Simulation summary

Calculations on hexagonal Na3As in P6_3/mmc with CHGNet 0.3.0 (machine-learned potential) yield a bulk modulus of 18 GPa. When it is measured, the bulk modulus is 24.5 GPa (α).
With rigid-ion Morse (force field), we obtain for trigonal MgCoO2 in P3m1 (remark: not the ground state) a bulk modulus of 117 GPa.
With MACE-MPA-0 (machine-learned potential), we obtain for cubic Ba2LaNbO6 in Fm-3m (in the unit cell of Ba2LuNbO6) a bulk modulus of 202 GPa.
Calculations on trigonal InGa2P2Bi in P3m1 with PET-OMAD-S (machine-learned potential) yield a bulk modulus of 57 GPa.
Calculations on orthorhombic HfCoNiSi2 in Cmme with PET-OMat-S (machine-learned potential) yield a bulk modulus of 179 GPa.
Calculations on Y3AlN4 in R-3m with DFT (r2SCAN) yield a bulk modulus of 182 GPa.
Calculations on cubic TaAg3 in Pm-3m with MACE-MPA-0 (machine-learned potential) yield a bulk modulus of 116 GPa.
Calculations on Ti3AlN4 in R-3m with DFT (PBEsol) yield a bulk modulus of 286 GPa.
Calculations on HfSiC2 in P3m1 with DFT (PBEsol) yield a bulk modulus of 177 GPa.
With SevenNet-0 (machine-learned potential), we obtain for tetragonal La2MnTi3O10 in I-4m2 a bulk modulus of 131 GPa.
With PET-MAD-S 1.6+D3(BJ) (machine-learned potential), we obtain for monoclinic Sn2Ge2SSe7 in Cm a bulk modulus of 38 GPa.
With DFT (PBE), we obtain for rhombohedral AlInO3 in R-3c a bulk modulus of 180 GPa.
Calculations on fcc Fe with PET-OMat-S (machine-learned potential) (remark: not the ground state) yield a bulk modulus of 106 GPa. In experiments on it, the bulk modulus is 127 GPa (fcc, zero-pressure term of linear pressure fit, synchrotron X-ray diffraction).
Calculations on trigonal Cu2ClBr in P3m1 with PET-MAD-S 1.6 (machine-learned potential) yield a bulk modulus of 56 GPa.
With DFT (PBEsol), we obtain for TiN (in the unit cell of ZrN) a bulk modulus of 88 GPa. When unstrained TiN (cubic, Fm-3m) is measured, the bulk modulus is 325 GPa.
Calculations on trigonal In6PN5 in P31m with DFT (PBEsol) yield a bulk modulus of 119 GPa.